First-principles data

r2SCAN ΔSCF on r2SCAN+rVV10 geometries run on Ru(0001) slab with an ordered (2×2) overlayer of O adatoms in threefold hcp positions (¼ monolayer), C atom (in C8H20N2Si; bonded to 3 H and C; C-C 1.52 Å) of reacted SiH2(NHtBu)2 (split into C8H20N2Si (on O and Ru) and 2 × H (on Ru)), coverage 0.57 per nm² (remark: not checked against measurements; other products may be lower) finished: core-level C 1s binding-energy shift (relative to C bonded to 3 H and C in gaseous SiH2(NHtBu)2, after adding the adsorbate-free surface's work function) = -0.63 eV, initial-state part of the C 1s shift (relative to C bonded to 3 H and C in gaseous SiH2(NHtBu)2, after adding the adsorbate-free surface's work function) = 1.99 eV, final-state (screening) part of the C 1s shift (relative to C bonded to 3 H and C in gaseous SiH2(NHtBu)2, after adding the adsorbate-free surface's work function) = -2.62 eV
r2SCAN molecular dynamics run on bare amorphous Al2O3, one impact of a neutral 35 eV Ar atom, incident along the normal, aimed at a point 0.1 Å from the highest atom, which is O, on a line that passes 0.10 Å from O at the top and 1.49 Å from Al 0.5 Å below the top, slab at 0 K, depths below the host's highest atom, negative above it (remark: the total energy wasn't well conserved; one trajectory, not a mean; a learned potential made the glass) finished: kinetic energy carried by the projectile 1 fs into the trajectory = 35.01 eV, kinetic energy carried by the projectile 6 fs into the trajectory = 34.83 eV, kinetic energy carried by the projectile 11 fs into the trajectory = 32.91 eV, kinetic energy carried by the projectile 17.2 fs into the trajectory = 20.64 eV, kinetic energy carried by the projectile 19.5 fs into the trajectory = 15.10 eV, kinetic energy carried by the projectile 25.8 fs into the trajectory = 5.42 eV
r²SCAN run on O vacancy close to the Ge(001)/SiO2 interface, 0.5 Å into the amorphous SiO2 from interface 1, total charge 0, reaction: Si-Ge + H2 → Si-H + H-Ge (remark: one path at one site in one model; an end point may not be fully relaxed; may include a change elsewhere in the stack; more than one step, with one saddle converged; the path dips below its start; the reactants have a lower arrangement; not checked against measurements) finished: Ea (forward) = 0.94 eV
r²SCAN run on cubic Y2O3 (space group Ia-3, #206), copper-on-yttrium substitution (Cu_{Y}), on the Y site with 6 O neighbours at a mean 2.28 Å, net spin 2 μB at charge +2 and 1 μB at charge +1 (remark: the same atoms are lower as another defect; the spin is unsure; one charge would lose its carrier to a band; the host also self-traps holes; such energies were too low in their lab check) finished: vertical hole photoionization energy of the defect in charge state +2 = 0.56 eV
r²SCAN run on Ni2Si (space group Pnma, #62), vacancy-mediated migration of molybdenum, on Ni's site, paired with a vacancy of Ni, axes b < a < c (remark: not checked against measurements; activation energies built on it missed their lab check) finished: migration energy along [010] = 1.86 eV, upper bound on the 3D migration barrier = 2.39 eV, energy of the highest solute–vacancy exchange transition state above the lowest-energy solute–vacancy pair = 1.58 eV
rev-vdW-DF2 run on adsorbed (CH3)3Ga on a bare TiC(100) surface, coverage 0.82 per nm², reacted: split into GaC2H6 (on C) and CH3 (on C and Ti), 1 Ga-C bond opened (remark: the same calculation in r2SCAN+rVV10 missed its lab check; other products may be lower) finished: energy of reactive adsorption from the gas phase, negative for exothermic adsorption = -1.61 eV
HSE06-D3//r2SCAN+rVV10 run on N2 on the bare MgO(100) surface, coverage 0.71 per nm², intact finished: adsorption energy (negative if bound) = -0.22 eV
transition-state theory on r2SCAN+rVV10 run on α-cristobalite SiO2(101) with 4.9 single silanols per nm², reaction In-O-H* + Zr(NMe2)4 → In-O-Zr(NMe2)3* + HNMe2 (next cycle's ligand exchange; following O-H* + InMe3 → O-InMe2* + CH4 and then O-InMe2* + H2O → O-InMe(OH)* + CH4 and then O-InMe(OH)* + H2O → O-In(OH)2* + CH4; the grafted In is bonded to one O and one OH of the surface), 1.63 nm² cell (remark: this method missed its lab check on barriers; a barrierless path may exist; a lower path may exist; the products lie above the transition state; the starting surface has a lower form) finished: log10 of the first-order rate constant in s⁻¹ for barrier crossing from the adsorbed state at 100 °C = 6.3, log10 of the first-order rate constant in s⁻¹ for barrier crossing from the adsorbed state at 200 °C = 7.4, log10 of the first-order rate constant in s⁻¹ for barrier crossing from the adsorbed state at 300 °C = 8.1, log10 of the first-order rate constant in s⁻¹ for barrier crossing from the adsorbed state at 400 °C = 8.6
DD-PBE0 on HSE06 geometries run on zinc-blende InP, phosphorus-on-indium antisite neighboring a magnesium-on-indium substitution (P_{In}–Mg_{In}), charge 0, spin 1/2, about C1 symmetry, nucleus: P with 1 P at 2.27 Å and 3 In at 2.61 to 2.68 Å, 4.0 Å from the atom with the most spin finished: Voronoi spin population of the atom = 0.066 electrons
r²SCAN run on TiN (space group Fm-3m, #225), in shear on (111) along [1-10], other stresses relaxed finished: true shear stress τ at γ = 1.4% = 3.12 GPa, true shear stress τ at γ = 3.5% = 7.64 GPa, true shear stress τ at γ = 7% = 14.6 GPa, true shear stress τ at γ = 10.5% = 21.1 GPa, true shear stress τ at γ = 14% = 26.6 GPa, true shear stress τ at γ = 17.5% = 30.9 GPa
optB88-vdW on rev-vdW-DF2 geometries run on pristine Ni(111), ordered monolayer of the alcohol C8H18O (R-OH → RO* + ½ H2, R = octyl), 4.81 molecules per nm², 1 per cell (remark: this kind of calculation missed its lab check; such changes were mostly too negative; noisy by about 0.05 eV) finished: work function difference (coated minus uncoated) = -2.11 eV
r²SCAN run on monoclinic HfO2 (space group P21/c, #14), tungsten-on-hafnium substitution neighboring a tin-on-hafnium substitution (W_{Hf}–Sn_{Hf}), in its lowest form at each charge (remark: not checked against measurements) finished: relaxation volume ΔV_rel of the 0 charge state = -2.0 Å³
harmonic transition-state theory on r2SCAN+rVV10//rev-vdW-DF2 run on surface reaction SiCl4* → SiCl3* + Cl* over IrSi(011), Si-terminated, axes b < a < c, with a preadsorbed F density of 5.1 per nm², 1.57 nm² cell (remark: the same calculation in rev-vdW-DF2 missed its lab check on clean surfaces' barriers; the barrier may be too high, as the path starts above the reactants' lowest state; the surface itself rearranges; the layer rearranges into a higher form than its reference, and a lower one may exist; may be too fast, as any rise to the separated fragments isn't counted) finished: log10 k_fwd (s⁻¹) at 200 °C = -11.3, log10 k_fwd (s⁻¹) at 300 °C = -7.3, log10 k_fwd (s⁻¹) at 400 °C = -4.4, decadic logarithm of the reactive sticking coefficient at 300 °C in the absence of blocking by the layer = -18.6
r2SCAN-D4/SMD//B3LYP-D4 with no outer waters and a literature proton hydration energy run on the aqueous equilibrium [Rh(NH3)(H2O)5]³⁺ ⇌ [Rh(NH3)(OH)(H2O)4]²⁺ + H⁺ (remark: the same calculation in ωB97M-V/SMD missed its lab check; the method's mean absolute error on like measurements is 4.0 log units) finished: pKa (25 °C) = -4.3
rev-vdW-DF2 run on cyclo[CH2CH2CH2CH2CH2CH2CHCH] adsorbed on Rh(100) (remark: this method missed its lab check) finished: adsorption energy E_ads (negative = bound) = -1.87 eV, formation energy relative to CH4(g) and H2(g) = 4.99 eV
r2SCAN with HSE06 band edges + a hydrogenic model with r2SCAN's band mass run on InAl3As4 (space group P-43m), Zn on In's site, an ordered alloy, in the growth that favours it most, with chemical potentials relative to the elements of -0.22 eV for Zn and -0.56 eV for In (remark: not checked against measurements) finished: charge-state 0 formation energy (EF at the VB maximum) = 0.85 eV
HSE06 ΔSCF on r2SCAN geometries run on zinc-blende ZnS, sulfur monovacancy (V_{S}), charge +2, atom: Zn with 3 S at 2.25 Å, 2.9 Å from the defect (remark: such values missed their lab check, which had only other elements) finished: Zn 2p core-level shift (CLS) referenced to the ideal bulk crystal = 1.42 eV
binary-encounter-Bethe (BEB) theory on G0W0 levels//ωB97X-D3(BJ) run on gaseous HfMeCl, name: chloro(methyl)hafnium (remark: not checked against measurements) finished: ionization rate constant Kiz for Maxwellian electrons at Te = 2 eV = 1.3e-15 m³/s, ionization rate constant Kiz for Maxwellian electrons at Te = 3 eV = 6.5e-15 m³/s, ionization rate constant Kiz for Maxwellian electrons at Te = 5 eV = 2.9e-14 m³/s, ionization rate constant Kiz for Maxwellian electrons at Te = 10 eV = 1.2e-13 m³/s
r2SCAN on HSE06 geometries run on zircon-type HfSiO4, silicon monovacancy neighboring a phosphorus-on-silicon substitution (V_{Si}–P_{Si}), charge 0, spin 1/2, about C1 symmetry, nucleus: Hf with 8 O at 1.96 to 2.41 Å, 3.18 Å from the atom with the most spin (remark: the isotropic part lacks core polarization) finished: Hf-177 isotropic HFCC = -6.32 MHz, dipolar ¹⁷⁷Hf hyperfine coupling constant T (A∥ = a_iso + 2T) = -0.24 MHz
HSE06 on r2SCAN geometries run on amorphous oxide of In and Zn in the atomic ratio 1:1, O atom (neighbours Zn at 1.97 Å (which has 4 O), In at 2.22 Å (4 O), In at 2.26 Å (5 O), In at 2.30 Å (5 O); 4.16 Å from the defect) at an O vacancy holding one H (charge 0; as H on metal; the missing O was bonded to 3 In; nearest metals In at 2.0 Å, In at 2.3 Å, Zn at 2.8 Å, In at 2.8 Å and Zn at 3.2 Å) (remark: not checked against measurements; a learned potential made the glass; it may ionize in a larger cell; this form is never the stable one in HSE06) finished: oxygen-17 isotropic hyperfine coupling (HFC) = -110 MHz, smallest-magnitude principal value of the ¹⁷O hyperfine tensor = -97.0 MHz, ¹⁷O hyperfine principal value (intermediate in magnitude) = -97.0 MHz, principal ¹⁷O hyperfine coupling constant of largest magnitude = -135 MHz
r2SCAN+rVV10//rev-vdW-DF2 run on solid Pt(C8H5F3NO)2 (C8H5F3NO has SMILES [O-]C(=Cc1ccccn1)C(F)(F)F), molecular crystal, space group P-1, 2 formula units per primitive cell (remark: the same calculation in rev-vdW-DF2 missed its lab check on differences between like compounds; melting and decomposition are ignored) finished: decadic logarithm of the saturation pressure p_sat in Pa at 25 °C = -9.9, decadic logarithm of the saturation pressure p_sat in Pa at 150 °C = -1.8, decadic logarithm of the saturation pressure p_sat in Pa at 200 °C = 0.3, decadic logarithm of the saturation pressure p_sat in Pa at 250 °C = 1.9, temperature for a sublimation pressure of 1 Torr = 531 K
LAK on r2SCAN geometries run on amorphous In-Ga-Zn oxide (In:Ga:Zn = 1:4:1), Ga atom (neighbours O at 1.83, 1.85 and 1.86 Å; H at 1.57 Å; nearest metal Zn at 3.01 Å; 1.57 Å from the defect) at an O vacancy with one H 3.1 Å away (charge -1; as H on metal; the missing O was bonded to 3 Ga; the metals nearest to the vacant site are Ga at 1.6 Å, Ga at 2.3 Å, Ga at 2.6 Å, Ga at 3.0 Å and Zn at 3.2 Å) (remark: such values missed their lab check; a learned potential made the glass; it may ionize in a larger cell; metals trap two of the electrons, and in HSE06 such forms are almost never as stable as charge +1; includes a lasting rearrangement of the glass) finished: ⁷¹Ga quadrupolar coupling constant C_Q = 13.8 MHz, electric field gradient asymmetry parameter = 0.27
r2SCAN+rVV10 run on AlN(10-10), otherwise clean, reaction GaCl2* → GaCl* + Cl* (decomposition of an adsorbed fragment; the group's Cl moves to a surface Al atom that is three or more bonds from its site, and its Ga atom bonds to a surface N atom that is two bonds from its site) at two bonded surface atoms (Al-H and N-GaCl2), 1.23 nm² cell (remark: the surface rearranged as it relaxed) finished: μz(TS) − μz(initial surface) per cell with z pointing out of the surface = -0.01 e Å, Δμz (outward), adsorbed-product state minus pre-step surface = 0.02 e Å
binary-encounter-Bethe (BEB) theory on G0W0 levels//ωB97X-D3(BJ) run on gaseous Mo(acac), name: (acetylacetonato)molybdenum (remark: not checked against measurements; a ground state's spin is unsure) finished: σ_ion (total, electron impact, 8 eV) = 0.621 Å², σ_ion (total, electron impact, 10 eV) = 1.83 Å², σ_ion (total, electron impact, 12 eV) = 3.25 Å², σ_ion (total, electron impact, 15 eV) = 5.59 Å², σ_ion (total, electron impact, 20 eV) = 10.2 Å², σ_ion (total, electron impact, 30 eV) = 16.6 Å²